Calculated properties

formula, space group, case, functional, remark, result
RuZnSn4, "I4/mcm, #140", -, DFT (r2SCAN), -, cell length a 6.781 Å; c 10.93 Å
LaY5C3Se3, "Cm, #8", -, PET-OMat-S (machine-learned potential), -, transverse acoustic velocity v_T in polycrystalline form 3.259 km/s; Debye temperature from elastic wave velocities 389.6 K
SrGeF6, "R-3, #148", "neutral Cu at an interstitial site (Cu_{i}), 32-atom cell", DD-r2SCANH, -, theoretical HOMO-LUMO gap 7.651 eV; total spin magnetic moment of the cell 1 μ_B; max. atomic spin moment m_s 0.786 μ_B
NdZnAsO, P4/nmm, -, DFT (PBEsol), -, net magnetic moment μ 0.75 μB/atom
BaCaTe4, "P4/nbm, #125", "Sc on the Ca site (Sc_{Ca}), 1 in 8", r2SCAN+rVV10, -, theoretical widest band gap in the vicinity of the Fermi level 0.307 eV; theoretical HOMO-LUMO gap 0.000 eV
Pd7CuP2, I4/mmm, "(100) surface, 7.8 Å film", DFT (LDA), doubtful: it includes the strain energy of another functional's geometry, surface energy σ 1.70 J/m2
Ti2InN, "R3m, #160", "O on the N site (O_{N}), 1 in 7", DFT (LDA), "doubtful: the average over energy may be far from the value at the Fermi level itself, and can even change the other way", "near-Fermi-level density of states (DOS, window half-width ≈ 0.4 eV) 0.540 states/eV per atom"
CsCdInP2, C2/m, "(100) surface, 6.8 Å film", hybrid DFT (HSE06), -, CBM depth below vacuum 2.26 eV
K2CrOF5, C2/c, "neutral He interstitial, 36-atom cell", HSE03, -, theoretical widest band gap in the vicinity of the Fermi level 3.648 eV; theoretical HOMO-LUMO gap 3.648 eV; total spin magnetic moment of the cell 4 μ_B; max. atomic spin moment m_s 1.035 μ_B
AgTl3Te2, "P2_1/c, #14", -, DFT (r2SCAN), -, cell length a 11.22 Å; b-axis lattice constant 7.653 Å; c 9.910 Å
CrCu8, I4/mmm, "(110) surface, 10.8 Å film", DFT (PBEsol), -, E_vac − E_F 4.58 eV
TiWCo3Al3, "P-4m2, #115", "Ni on the Co site (Ni_{Co}) (next to 4 Al, 4 Co and 4 W), 1 in 12", HISS, -, "near-Fermi-level density of states (DOS, window half-width ≈ 0.4 eV) 0.239 states/eV per atom; DOS spin polarization near E_F -20.15 %; total spin magnetic moment of the cell 26.71 μ_B; max. atomic spin moment m_s 2.303 μ_B"
Hf4C2SO, "C2/m, #12", -, SevenNet-l3i5 (machine-learned potential), -, V/N 13.7 Å3/atom
Ba2Mg6Ge3, "P31m, #157", "neutral vacant Mg site (Va_{Mg}) (10-fold site), 33-atom cell, from the pure elements", DFT (PBEsol), -, defect formation enthalpy ΔH_f 1.16 eV
Ca3AuAl3Ge2, "P31m, #157", "neutral Ge antisite on the Al site (Ge_{Al}), 27-atom cell, from the pure elements", DFT (LDA), doubtful: it includes the strain energy of another functional's geometry, defect formation enthalpy ΔH_f 0.43 eV
TaNb2Mo3, "Pmma, #51", -, DFT (r2SCAN), -, E_f -0.09 eV/atom
Ni2Zr3Ge4, "C2/m, #12", "neutral vacant Zr site (Va_{Zr}) (8-fold site), 27-atom cell", DFT (PBEsol), -, "near-Fermi-level density of states (DOS, window half-width ≈ 0.4 eV) 0.514 states/eV per atom"
HfZr2Se3S3, "Cm, #8", -, r2SCAN+D3(BJ), doubtful, electron band mass 0.60 mₑ
Ir3Pd5, "Cmmm, #65", -, DFT (PBEsol), -, theoretical VBM–CBM gap 0.00 eV
CoSn4, "Ccce, #68", -, HSEsol, -, "near-Fermi-level density of states (DOS, window half-width ≈ 0.2 eV) 0.314 states/eV per atom"
Ga5N3P2, "R3m, #160", -, DFT (PBEsol), -, cell length a 3.435 Å; c 42.78 Å
Y2Ni2Ga(100) surface, "Immm, #71", 8.3 Å film, vdW-DF-cx, -, E_vac − E_F 3.09 eV
Ta2W, "I4/mmm, #139", -, DFT (r2SCAN), -, "near-Fermi-level density of states (DOS, window half-width ≈ 0.2 eV) 0.887 states/eV per atom; Fermi-surface average of v_F 5.476 10⁵ m/s"
Hf3Co2NiSi3, P3m1, "neutral Si interstitial, 36-atom cell, from the pure elements", DFT (r2SCAN), -, defect formation enthalpy ΔH_f -1.05 eV
NbCo2Te3, "P2_1/m, #11", "neutral vacant Co site (Va_{Co}) (9-fold site), 24-atom cell", hybrid DFT (HSE06), -, "near-Fermi-level density of states (DOS, window half-width ≈ 0.4 eV) 0.166 states/eV per atom; DOS spin polarization near E_F 0.57 %; total spin magnetic moment of the cell 9.986 μ_B; max. atomic spin moment m_s 1.989 μ_B"
YMn2Ga4, I4/mmm, "(101) surface, 12.1 Å film", DFT (PBEsol), -, net magnetic moment μ 0.65 μB/atom
Ir8Rh, -, "(100) surface slab, about 8 Å thick ({110} on the underlying cubic axes), with Co for the outermost Ir", vdW-DF-cx, -, E_vac − E_F 4.62 eV
Sc4TeSe5, C2, -, AM05, -, direction-averaged hole mass m_h (harmonic mean) 0.366 mₑ
NbIr, -, "(101) surface slab, about 9 Å thick, with V for the outermost Nb", HISS, -, theoretical VBM–CBM gap 0.00 eV
Ir2Co3Ag(11-20) surface, "P3m1, #156", 8.0 Å film, DFT (PBEsol), -, net magnetic moment μ 1.02 μB/atom
Mn3Pt12Ga, P4/mmm, -, hybrid DFT (HSE06), -, max. atomic spin moment m_s 4.354 μ_B
YAgS2, -, "(001) surface slab, about 12 Å thick (on the ordered crystal's own axes)", DFT (PBEsol), -, VBM depth below vacuum 5.48 eV